First-principles data

## amorphous HfO<sub>2</sub> with 6.7×10¹⁴ OH/cm², (cyclopentadienyl)tris(dimethylamido)zirconium adsorbed on a full inhibitor layer of butanethiol (bound by BuSH + OH* → C4H9S* + H2O; 3.3 per nm²), less one molecule per cell,, 1.19 nm² surface unit cell
HSE06-D3(BJ)//r2SCAN+rVV10 results
remark: not checked against measurements; one patch of a glass that a learned potential made
molecular adsorption energy, E(surface + molecule) − E(surface) − E(molecule): -1.07 eV

## bare (0001) face of ruthenium, tricarbonyl(trimethylenemethane)ruthenium adsorbed on a full inhibitor layer of diethyl disulfide (bound by Et2S2 → 2 C2H5S*; 2.5 per nm²), less one molecule per cell,, 1.57 nm² surface unit cell
r2SCAN+rVV10 results
remark: not checked against measurements
molecular adsorption energy, E(surface + molecule) − E(surface) − E(molecule): -1.55 eV

## clean TiN (100) facet, MoO2Cl2 adsorbed on a full inhibitor layer of benzaldehyde (bound by benzaldehyde → benzaldehyde*; 2.2 per nm²), less one molecule per cell,, 1.78 nm² surface unit cell
r2SCAN+rVV10 results
remark: not checked against measurements
molecular adsorption energy, E(surface + molecule) − E(surface) − E(molecule): -4.74 eV

## bare (111) face of copper, HfCl4 adsorbed on a full inhibitor layer of benzoic acid (bound by PhCOOH → C7H5O2* + ½ H2; 5.4 per nm²), 1.48 nm² surface unit cell
r2SCAN+rVV10 results
remark: not checked against measurements
molecular adsorption energy, E(surface + molecule) − E(surface) − E(molecule): -0.39 eV

## bare (110) face of tungsten, MoO2Cl2 adsorbed on a full inhibitor layer of aniline (bound by aniline → C6H6N* + ½ H2; 2.7 per nm²), 1.48 nm² surface unit cell
optB88-vdW//r2SCAN+rVV10 results
remark: not checked against measurements
molecular adsorption energy, E(surface + molecule) − E(surface) − E(molecule): -2.46 eV

## methylated amorphous SiO2 (a model of SiOCH), with 2.8 Si-CH3 and 1.4 OH per nm², tris(dimethylamino)silane adsorbed on a full inhibitor layer of (dimethylamino)trimethylsilane (bound by SiMe3(NMe2) + H* → SiC3H9* + C2H7N; 0.7 per nm²), 1.45 nm² cell
HSE06-D3(BJ)//r2SCAN+rVV10 results
remark: not checked against measurements; one patch of a glass that a learned potential made; the slab may have a lower form
molecular adsorption energy, E(surface + molecule) − E(surface) − E(molecule): -0.84 eV